{"compound": "3rd TS of Si-O scission in SiO2 wet etching (etchant H3PO4, water solvent, cluster model Si(OSiH3)(OH)2-OSiH3)", "system": "2 further explicit waters, etchant at 1 mol/L, associative path; at this point: Si-O breaks", "method": "B3LYP-D4/C-PCM", "interatomic distance r(Si-O) for the bond to the departing group [Å]": 2.338, "imaginary-mode frequency ν_i (magnitude) [cm-1]": 82}
{"compound": "the second transition state in the aqueous cleavage of the Si-O bond of Si(OH)3-OB(OH)3⁻ (a cluster model of borosilicate glass) by HF2⁻ with NH4⁺", "system": "3 further explicit waters, etchant at 1 mol/L, its parts already together, associative path; at this point: H transfer", "method": "B3LYP-D4/C-PCM", "interatomic distance r(Si-O) for the bond to the departing group [Å]": 1.763, "imaginary-mode frequency ν_i (magnitude) [cm-1]": 388}
{"compound": "second saddle point on the path by which F⁻ cleaves the Si–O bond of the SiO2 model compound Si(OSiH3)(OH)2-OSiH3 in water", "system": "4 further explicit waters, etchant at 1 mol/L, associative path; at this point: Si-O breaks", "method": "B3LYP-D4/C-PCM", "interatomic distance r(Si-O) for the bond to the departing group [Å]": 2.394, "imaginary-mode frequency ν_i (magnitude) [cm-1]": 148}
{"compound": "TS3 structure on the aqueous-phase pathway for Si–O scission of SiF3-OSi(OH)3 (a molecular model of SiO2) by the OH⁻ anion", "system": "6 further explicit waters, etchant at 1 mol/L, associative path; at this point: Si-O forms", "method": "B3LYP-D4/C-PCM", "interatomic distance r(Si-O) for the bond to the departing group [Å]": 1.697, "imaginary-mode frequency ν_i (magnitude) [cm-1]": 87, "Si-O distance (forming bond) [Å]": 2.924, "angle of the bond being formed to the leaving-group bond [degrees]": 85}
{"compound": "first transition state in the aqueous cleavage of the Si-O bond of Si(OH)3-OH by H2PO4⁻", "system": "3 further explicit waters, etchant at 1 mol/L, associative path; at this point: Si-O forms", "method": "B3LYP-D4/C-PCM", "interatomic distance r(Si-O) for the bond to the departing group [Å]": 1.661, "imaginary-mode frequency ν_i (magnitude) [cm-1]": 132, "Si-O distance (forming bond) [Å]": 2.177, "angle of the bond being formed to the leaving-group bond [degrees]": 81}
{"compound": "the gas-phase protolysis SiCl(CH3)2(OH) + H2O → SiCl(CH3)(OH)2 + CH4", "method": "ωB97X-D3(BJ)", "Si-O distance (new bond, first product) [Å]": 1.63, "first-product Mayer bond order for the newly created Si–O bond": 1.28, "Hirshfeld stockholder charge on the first product's silicon atom [e]": 0.48, "distance between the newly bonded H and C atoms in the second product [Å]": 1.10, "H-C Mayer BO (bond formed, product 2)": 1.00}